With PET-MAD-S 1.6 (machine-learned potential), we obtain for CdSeTeZn [R3m] ((0001) in-plane biaxial strain of -0.8%) a mean atomic volume of 28 Å³/atom.
Calculations on Ga3S4Sb [I4/mmm] ((001) in-plane biaxial strain of -1.5%) with DFT (PBE) yield a strain energy of 3.937 meV/atom and a ⟨σ∥⟩ (tension positive) of -2.060 GPa.
With PBE+D3, we obtain for InLuO3 [Pnma] an energy difference ΔE with respect to the C2/m phase of -6.48 meV/atom.
With DFT (PBEsol), we obtain for AuCl6K2Sb [Fm-3m] (cell parameters taken from K2AgSbCl6) a theoretical band gap Eg of 0.0 eV.